First-principles data

Ru1 Ti1 (space group No. 221), iron diffusion by exchange with a vacancy, on the Ru sublattice, in a pair with one Ru vacancy by RPBE on r²SCAN geometries (remark: not checked against measurements) → vacancy–solute binding energy, positive for attraction 0.05 eV
B2 Ta1 (space group No. 191), palladium diffusion by exchange with a vacancy, on the Ta sublattice, in a pair with one Ta vacancy by optB86b-vdW on r²SCAN geometries (remark: not checked against measurements) → vacancy–solute binding energy, positive for attraction 0.09 eV
Al1 Sc1 (space group No. 221), palladium diffusion by exchange with a vacancy, on the Al sublattice, in a pair with one Al vacancy by PBEsol on r²SCAN geometries (remark: not checked against measurements) → vacancy–solute binding energy, positive for attraction 0.25 eV
Ni1 Si2 (space group No. 225), antimony diffusion by exchange with a vacancy, on the Si sublattice, in a pair with one Si vacancy by r²SCAN (remark: not checked against measurements) → vacancy–solute binding energy, positive for attraction 0.76 eV
C1 W1 (space group No. 187), gallium diffusion by exchange with a vacancy, on the W sublattice, in a pair with one W vacancy by PBEsol on r²SCAN geometries (remark: not checked against measurements) → vacancy–solute binding energy, positive for attraction 0.66 eV
Al3 Ru2 (space group No. 139), copper diffusion by exchange with a vacancy, on the Al sublattice, in a pair with one Al vacancy by PBEsol on r²SCAN geometries (remark: not checked against measurements) → vacancy–solute binding energy, positive for attraction 0.00 eV
Si2 W1 (space group No. 139), hafnium diffusion by exchange with a vacancy, on the W sublattice, in a pair with one W vacancy by optB86b-vdW on r²SCAN geometries (remark: not checked against measurements; may not be converged with the cell's size) → vacancy–solute binding energy, positive for attraction 0.07 eV
NbC (space group Fm-3m), Rh migration by the vacancy mechanism, on Nb's site, paired with a vacancy of Nb by PBEsol on r²SCAN geometries (remark: not checked against measurements; the ideal crystal is unstable in this method) → vacancy–solute binding energy, positive for attraction 0.22 eV
Pd2 Si1 (space group No. 189), tungsten diffusion by exchange with a vacancy, on the Pd sublattice, in a pair with one Pd vacancy by RPBE on r²SCAN geometries (remark: not checked against measurements) → vacancy–solute binding energy, positive for attraction 0.14 eV
Al2 Cu1 (space group No. 140), osmium diffusion by exchange with a vacancy, on the Al sublattice, in a pair with one Al vacancy by r²SCAN (remark: not checked against measurements) → vacancy–solute binding energy, positive for attraction 0.17 eV
RhSi (space group Pnma), Ir migration by the vacancy mechanism, starting from Ir on Si's site and a vacancy of Si, whose lowest pair has Ir moved to Rh's site, axes b < a < c by r²SCAN (remark: not checked against measurements; may not be converged with the cell's size; the host rearranges differently round the pair and the lone vacancy) → vacancy–solute binding energy, positive for attraction 0.72 eV
Mo3Si (space group Pm-3n), Ru migration by the vacancy mechanism, on Mo's site, paired with a vacancy of Mo by RPBE on r²SCAN geometries (remark: not checked against measurements) → vacancy–solute binding energy, positive for attraction 0.42 eV
Al2 Pt1 (space group No. 225), nickel diffusion by exchange with a vacancy, on the Al sublattice, in a pair with one Al vacancy by r²SCAN (remark: not checked against measurements) → vacancy–solute binding energy, positive for attraction 0.32 eV
Mo1 N1 (space group No. 62), iron diffusion by exchange with a vacancy, on the Mo site, paired with a V_Mo, axes b < c < a by RPBE on r²SCAN geometries (remark: not checked against measurements; the perfect host can distort, which makes this less sure) → vacancy–solute binding energy, positive for attraction 0.03 eV
B2 Zr1 (space group No. 191), sodium diffusion by exchange with a vacancy, on the Zr sublattice, in a pair with one Zr vacancy by r²SCAN (remark: not checked against measurements; may not be converged with the cell's size; a lower, disordered structure isn't counted) → vacancy–solute binding energy, positive for attraction -0.52 eV
C1 Zr1 (space group No. 225), tin diffusion by exchange with a vacancy, on the Zr sublattice, in a pair with one Zr vacancy by PBEsol on r²SCAN geometries (remark: not checked against measurements) → vacancy–solute binding energy, positive for attraction 3.04 eV
MoC (space group P-6m2), In migration by the vacancy mechanism, on Mo's site, paired with a vacancy of Mo by RPBE on r²SCAN geometries (remark: not checked against measurements; the host rearranges differently round the pair and the lone vacancy) → vacancy–solute binding energy, positive for attraction 0.99 eV
C1 Mo2 (space group No. 60), rhenium diffusion by exchange with a vacancy, replacing molybdenum, paired with a molybdenum vacancy, with a < c < b by RPBE on r²SCAN geometries (remark: not checked against measurements) → vacancy–solute binding energy, positive for attraction 0.22 eV
Al3 Ni2 (space group No. 164), lithium diffusion by exchange with a vacancy, on the Ni sublattice, in a pair with one Ni vacancy by r²SCAN (remark: not checked against measurements) → vacancy–solute binding energy, positive for attraction 0.06 eV
HfC (space group Fm-3m), Co migration by the vacancy mechanism, on Hf's site, paired with a vacancy of Hf by PBEsol on r²SCAN geometries (remark: not checked against measurements) → vacancy–solute binding energy, positive for attraction 1.77 eV
B2 Nb1 (space group No. 191), rhenium diffusion by exchange with a vacancy, on the Nb sublattice, in a pair with one Nb vacancy by optB86b-vdW on r²SCAN geometries (remark: not checked against measurements) → vacancy–solute binding energy, positive for attraction 0.17 eV
N1 Nb1 (space group No. 187), palladium diffusion by exchange with a vacancy, on the N sublattice, in a pair with one N vacancy by r²SCAN (remark: not checked against measurements; the host rearranges differently round the pair and the lone vacancy) → vacancy–solute binding energy, positive for attraction 0.55 eV
Al1 Ir1 (space group No. 221), silver diffusion by exchange with a vacancy, on the Ir sublattice, in a pair with one Ir vacancy by r²SCAN (remark: not checked against measurements; the ideal crystal is unstable in this method) → vacancy–solute binding energy, positive for attraction -0.12 eV
Ni3 Si1 (space group No. 221), iridium diffusion by exchange with a vacancy, on the Ni sublattice, in a pair with one Ni vacancy by optB86b-vdW on r²SCAN geometries (remark: not checked against measurements) → vacancy–solute binding energy, positive for attraction 0.16 eV